DFT results

At the r²SCAN with HSE06 band edges level, a Si dopant on a B site (Si_{B}) in chalcopyrite CuBS2 (under the most favorable growth conditions for the defect) shows a defect formation energy at the valence band maximum (q = +1) of 0.18 eV, a defect formation energy at the valence band maximum (q = 0) of 2.75 eV and a defect formation energy at the valence band maximum (q = -1) of 5.05 eV.